Simulation summary

According to r²SCAN+rVV10, GaTeCl [Pnnm] has a lowest optical vibration at Γ of 23 cm⁻¹ and a highest vibration at Γ, with the longitudinal shift of 380 cm⁻¹.

At the r²SCAN+rVV10 level, GaRhVLi [F-43m, no. 216] shows a lowest optical vibration at Γ of 211 cm⁻¹ and a highest vibration at Γ, with the longitudinal shift of 464 cm⁻¹.

According to r²SCAN+rVV10, IrSbTe [P213, no. 198] has a lowest optical vibration at Γ of 96 cm⁻¹, a highest vibration at Γ, with the longitudinal shift of 223 cm⁻¹ and a mean frequency of the polar vibrations of 158 cm⁻¹.

At the r²SCAN+rVV10 level, CrP2H [R-3m] shows a lowest optical vibration at Γ of 82 cm⁻¹ and a highest vibration at Γ, with the longitudinal shift of 2343 cm⁻¹.

According to r²SCAN+D4, Ho5O7Cl [R-3m] has a lowest optical vibration at Γ of 19 cm⁻¹, a highest vibration at Γ, with the longitudinal shift of 614 cm⁻¹ and a least principal static permittivity of 9.75.

At the r²SCAN+rVV10 level, K2AgP [Cmcm] shows a lowest optical vibration at Γ of 72 cm⁻¹ and a highest vibration at Γ, with the longitudinal shift of 328 cm⁻¹.

According to r²SCAN+D4, Al3AsO6 [P-3, no. 147] has a lowest optical vibration at Γ of 102 cm⁻¹, a highest vibration at Γ, with the longitudinal shift of 874 cm⁻¹ and a least principal static permittivity of 6.64.

According to r²SCAN+rVV10, LiY3SiSe6S [P21] has a lowest optical vibration at Γ of 37 cm⁻¹, a highest vibration at Γ, with the longitudinal shift of 444 cm⁻¹ and a mean frequency of the polar vibrations of 146 cm⁻¹.

According to r²SCAN+rVV10, AuPO4 [Ibam, no. 72] has a lowest optical vibration at Γ of 89 cm⁻¹ and a highest vibration at Γ, with the longitudinal shift of 1118 cm⁻¹.

At the r²SCAN+rVV10 level, RbNa3S2O8 [P-3m1, no. 164] shows a lowest optical vibration at Γ of -137 cm⁻¹ and a highest vibration at Γ, with the longitudinal shift of 1233 cm⁻¹.

According to r²SCAN+rVV10, NaY3SiS7 [P63] has a lowest optical vibration at Γ of 62 cm⁻¹, a highest vibration at Γ, with the longitudinal shift of 572 cm⁻¹ and a mean frequency of the polar vibrations of 149 cm⁻¹.

At the r²SCAN+rVV10 level, Na5SbS4I2 [Amm2] shows a lowest optical vibration at Γ of 41 cm⁻¹, a highest vibration at Γ, with the longitudinal shift of 396 cm⁻¹ and a mean frequency of the polar vibrations of 122 cm⁻¹.

According to r²SCAN+rVV10, Ga2AgO4H [R-3m, no. 166] has a lowest optical vibration at Γ of 39 cm⁻¹, a highest vibration at Γ, with the longitudinal shift of 1905 cm⁻¹ and a mean frequency of the polar vibrations of 312 cm⁻¹.

According to r²SCAN+rVV10, KSbP2S6 [P21, no. 4] has a lowest optical vibration at Γ of 49 cm⁻¹, a highest vibration at Γ, with the longitudinal shift of 679 cm⁻¹ and a mean frequency of the polar vibrations of 72 cm⁻¹.

At the r²SCAN+rVV10 level, BaHPO3 [R3m, no. 160] shows a lowest optical vibration at Γ of -30 cm⁻¹ and a highest vibration at Γ, with the longitudinal shift of 2651 cm⁻¹.

According to r²SCAN+rVV10, Mg2SrSb2 [P-3m1, no. 164] has a lowest optical vibration at Γ of 78 cm⁻¹ and a highest vibration at Γ, with the longitudinal shift of 265 cm⁻¹.